DFT-LDA predicts that Au4PbSiP2Sb2 (Amm2) (remark: doubtful: it includes the strain energy of another functional's geometry) has an energy of mixing from Au2PbPSb and Au2SiPSb in the Amm2 structure of 35.05 meV/atom.